Calculated properties

compound & symmetry & functional & result \\
\hline
TiNbPd & P4/nmm & DFT (r2SCAN) & imaginary dielectric function ε$_2$ (interband only) at 0.5 eV 102; imaginary dielectric function ε$_2$ (interband only) at 0.75 eV 68; imaginary dielectric function ε$_2$ (interband only) at 1 eV 44; imaginary dielectric function ε$_2$ (interband only) at 1.25 eV 31; imaginary dielectric function ε$_2$ (interband only) at 1.5 eV 37; imaginary dielectric function ε$_2$ (interband only) at 2 eV 27 \\
NiRu$_4$Ir & Amm2, #38 & DFT (r2SCAN) & imaginary dielectric function ε$_2$ (interband only) at 3 eV 30; imaginary dielectric function ε$_2$ (interband only) at 5 eV 7.9 \\
ScMn$_2$Al & P4mm, #99 & DFT (r2SCAN) & imaginary dielectric function ε$_2$ (interband only) at 3 eV 11; imaginary dielectric function ε$_2$ (interband only) at 5 eV 8.6 \\
ScGa4 & Imma & DFT (r2SCAN) & imaginary dielectric function ε$_2$ (interband only) at 3 eV 19; imaginary dielectric function ε$_2$ (interband only) at 5 eV 7.1 \\
Ni$_2$FeGa & P4/mmm, #123 & DFT (r2SCAN) & imaginary dielectric function ε$_2$ (interband only) at 0.5 eV 50; imaginary dielectric function ε$_2$ (interband only) at 0.75 eV 51; imaginary dielectric function ε$_2$ (interband only) at 1 eV 38; imaginary dielectric function ε$_2$ (interband only) at 1.25 eV 22; imaginary dielectric function ε$_2$ (interband only) at 1.5 eV 20; imaginary dielectric function ε$_2$ (interband only) at 2 eV 23 \\
SrIr$_2$Ga$_5$ & Immm, #71 & DFT (r2SCAN) & imaginary dielectric function ε$_2$ (interband only) at 3 eV 8.6; imaginary dielectric function ε$_2$ (interband only) at 5 eV 7.6 \\
NiPtAl$_2$ & P4/mmm, #123 & DFT (r2SCAN) & imaginary dielectric function ε$_2$ (interband only) at 3 eV 11; imaginary dielectric function ε$_2$ (interband only) at 5 eV 6.7 \\
CaCuAu$_{11}$ & C2/m, #12 & DFT (r2SCAN) & imaginary dielectric function ε$_2$ (interband only) at 3 eV 8.4; imaginary dielectric function ε$_2$ (interband only) at 5 eV 5.2 \\
La$_2$Rh$_3$PdIn$_2$ & P3m1, #156 & DFT (r2SCAN) & imaginary dielectric function ε$_2$ (interband only) at 0.5 eV 91; imaginary dielectric function ε$_2$ (interband only) at 0.75 eV 48; imaginary dielectric function ε$_2$ (interband only) at 1 eV 30; imaginary dielectric function ε$_2$ (interband only) at 1.25 eV 27; imaginary dielectric function ε$_2$ (interband only) at 1.5 eV 20; imaginary dielectric function ε$_2$ (interband only) at 2 eV 17 \\
TiMoSi$_4$ & C2/m, #12 & DFT (r2SCAN) & imaginary dielectric function ε$_2$ (interband only) at 3 eV 15; imaginary dielectric function ε$_2$ (interband only) at 5 eV 18 \\
SrAg$_2$Zn$_{10}$ & Fmmm, #69 & DFT (r2SCAN) & imaginary dielectric function ε$_2$ (interband only) at 3 eV 9.4; imaginary dielectric function ε$_2$ (interband only) at 5 eV 3.4 \\
Zr$_2$TiAuO & P4/mmm, #123 & DFT (r2SCAN) & imaginary dielectric function ε$_2$ (interband only) at 3 eV 11; imaginary dielectric function ε$_2$ (interband only) at 5 eV 7.0 \\
NbRhPtZn & I-4m2 & DFT (r2SCAN) & imaginary dielectric function ε$_2$ (interband only) at 3 eV 25; imaginary dielectric function ε$_2$ (interband only) at 5 eV 9.7 \\
YbCoGa$_5$ & P4/mmm, #123 & DFT (r2SCAN) & imaginary dielectric function ε$_2$ (interband only) at 3 eV 21; imaginary dielectric function ε$_2$ (interband only) at 5 eV 7.0 \\
SrAg$_2$ZnSn & Imm2, #44 & DFT (r2SCAN) & imaginary dielectric function ε$_2$ (interband only) at 0.5 eV 21; imaginary dielectric function ε$_2$ (interband only) at 0.75 eV 25; imaginary dielectric function ε$_2$ (interband only) at 1 eV 29; imaginary dielectric function ε$_2$ (interband only) at 1.25 eV 25; imaginary dielectric function ε$_2$ (interband only) at 1.5 eV 30; imaginary dielectric function ε$_2$ (interband only) at 2 eV 23 \\
Zn$_3$Al$_2$ & R$\bar{3}$m, #166 & DFT (r2SCAN) & imaginary dielectric function ε$_2$ (interband only) at 0.5 eV 110; imaginary dielectric function ε$_2$ (interband only) at 0.75 eV 87; imaginary dielectric function ε$_2$ (interband only) at 1 eV 71; imaginary dielectric function ε$_2$ (interband only) at 1.25 eV 52; imaginary dielectric function ε$_2$ (interband only) at 1.5 eV 36; imaginary dielectric function ε$_2$ (interband only) at 2 eV 33 \\
Mg$_2$Ir$_3$Si & R$\bar{3}$m, #166 & DFT (r2SCAN) & imaginary dielectric function ε$_2$ (interband only) at 3 eV 16; imaginary dielectric function ε$_2$ (interband only) at 5 eV 5.7 \\
SrPd$_4$Sn$_{12}$ & Im$\bar{3}$, #204 & DFT (r2SCAN) & imaginary dielectric function ε$_2$ (interband only) at 0.5 eV 143; imaginary dielectric function ε$_2$ (interband only) at 0.75 eV 88; imaginary dielectric function ε$_2$ (interband only) at 1 eV 57; imaginary dielectric function ε$_2$ (interband only) at 1.25 eV 43; imaginary dielectric function ε$_2$ (interband only) at 1.5 eV 29; imaginary dielectric function ε$_2$ (interband only) at 2 eV 27 \\
Y$_3$Ru$_2$Ge & P4/mmm, #123 & DFT (r2SCAN) & imaginary dielectric function ε$_2$ (interband only) at 0.5 eV 14; imaginary dielectric function ε$_2$ (interband only) at 0.75 eV 26; imaginary dielectric function ε$_2$ (interband only) at 1 eV 49; imaginary dielectric function ε$_2$ (interband only) at 1.25 eV 39; imaginary dielectric function ε$_2$ (interband only) at 1.5 eV 24; imaginary dielectric function ε$_2$ (interband only) at 2 eV 16 \\
SrCa2Pd & Cmcm & DFT (r2SCAN) & imaginary dielectric function ε$_2$ (interband only) at 3 eV 3.6; imaginary dielectric function ε$_2$ (interband only) at 5 eV 2.7 \\
BaAlSi & Pnma, #62 & DFT (r2SCAN) & imaginary dielectric function ε$_2$ (interband only) at 3 eV 12; imaginary dielectric function ε$_2$ (interband only) at 5 eV 6.9 \\
PtCuAu$_2$ & P4/mmm, #123 & DFT (r2SCAN) & imaginary dielectric function ε$_2$ (interband only) at 3 eV 11; imaginary dielectric function ε$_2$ (interband only) at 5 eV 5.3 \\
ZrNbGe & Pnma, #62 & DFT (r2SCAN) & imaginary dielectric function ε$_2$ (interband only) at 3 eV 15; imaginary dielectric function ε$_2$ (interband only) at 5 eV 8.6 \\
La$_4$PdPt$_3$ & Pmm2, #25 & DFT (r2SCAN) & imaginary dielectric function ε$_2$ (interband only) at 3 eV 14; imaginary dielectric function ε$_2$ (interband only) at 5 eV 8.6 \\
Th$_7$Pb & Fm$\bar{3}$m, #225 & DFT (r2SCAN) & imaginary dielectric function ε$_2$ (interband only) at 0.5 eV 229; imaginary dielectric function ε$_2$ (interband only) at 0.75 eV 116; imaginary dielectric function ε$_2$ (interband only) at 1 eV 65; imaginary dielectric function ε$_2$ (interband only) at 1.25 eV 55; imaginary dielectric function ε$_2$ (interband only) at 1.5 eV 39; imaginary dielectric function ε$_2$ (interband only) at 2 eV 29 \\
BiGe$_4$Te$_5$ & Immm, #71 & r2SCAN+rVV10 & imaginary dielectric function ε$_2$ (interband only) at 0.5 eV 68; imaginary dielectric function ε$_2$ (interband only) at 0.75 eV 56; imaginary dielectric function ε$_2$ (interband only) at 1 eV 49; imaginary dielectric function ε$_2$ (interband only) at 1.25 eV 91; imaginary dielectric function ε$_2$ (interband only) at 1.5 eV 91; imaginary dielectric function ε$_2$ (interband only) at 2 eV 36 \\
TiNiRhIn & I$\bar{4}$m2, #119 & DFT (r2SCAN) & imaginary dielectric function ε$_2$ (interband only) at 0.5 eV 41; imaginary dielectric function ε$_2$ (interband only) at 0.75 eV 30; imaginary dielectric function ε$_2$ (interband only) at 1 eV 29; imaginary dielectric function ε$_2$ (interband only) at 1.25 eV 28; imaginary dielectric function ε$_2$ (interband only) at 1.5 eV 29; imaginary dielectric function ε$_2$ (interband only) at 2 eV 26 \\
EuPb$_2$Bi & P4/mmm, #123 & r2SCAN+rVV10 & imaginary dielectric function ε$_2$ (interband only) at 0.5 eV 92; imaginary dielectric function ε$_2$ (interband only) at 0.75 eV 81; imaginary dielectric function ε$_2$ (interband only) at 1 eV 57; imaginary dielectric function ε$_2$ (interband only) at 1.25 eV 41; imaginary dielectric function ε$_2$ (interband only) at 1.5 eV 31; imaginary dielectric function ε$_2$ (interband only) at 2 eV 21 \\
C54 titanium disilicide & Fddd, #70 & DFT (r2SCAN) & imaginary dielectric function ε$_2$ (interband only) at 0.5 eV 19; imaginary dielectric function ε$_2$ (interband only) at 0.75 eV 22; imaginary dielectric function ε$_2$ (interband only) at 1 eV 21; imaginary dielectric function ε$_2$ (interband only) at 1.25 eV 21; imaginary dielectric function ε$_2$ (interband only) at 1.5 eV 23; imaginary dielectric function ε$_2$ (interband only) at 2 eV 19 \\
Ba3Mg2Bi4 & C2/m & r2SCAN+rVV10 & imaginary dielectric function ε$_2$ (interband only) at 0.5 eV 1.8; imaginary dielectric function ε$_2$ (interband only) at 0.75 eV 1.6; imaginary dielectric function ε$_2$ (interband only) at 1 eV 1.6; imaginary dielectric function ε$_2$ (interband only) at 1.25 eV 1.7; imaginary dielectric function ε$_2$ (interband only) at 1.5 eV 2.7; imaginary dielectric function ε$_2$ (interband only) at 2 eV 8.6 \\
Ca$_4$ScZn$_5$ & P4/mmm, #123 & DFT (r2SCAN) & imaginary dielectric function ε$_2$ (interband only) at 3 eV 7.5; imaginary dielectric function ε$_2$ (interband only) at 5 eV 4.6 \\
BaMnGa$_2$Ge & P4/mmm, #123 & DFT (r2SCAN) & imaginary dielectric function ε$_2$ (interband only) at 0.5 eV 15; imaginary dielectric function ε$_2$ (interband only) at 0.75 eV 17; imaginary dielectric function ε$_2$ (interband only) at 1 eV 19; imaginary dielectric function ε$_2$ (interband only) at 1.25 eV 22; imaginary dielectric function ε$_2$ (interband only) at 1.5 eV 23; imaginary dielectric function ε$_2$ (interband only) at 2 eV 22 \\